{"formula": "m-hafnium(IV) oxide", "case": "hafnium-site lanthanum complexed with a hydrogen interstitial defect, charge +1, spin 1/2, about C1 symmetry, nucleus: Hf with 7 O at 2.00 to 2.32 Å, 2.1 Å from the atom with the most spin", "xc": "DD-PBE0 on HSE06 geometries", "remark": "the isotropic part lacks core polarization", "A_iso(¹⁷⁷Hf) [MHz]": -23.0, "¹⁷⁷Hf anisotropic hyperfine parameter b (A∥ = a + 2b) [MHz]": -1.13}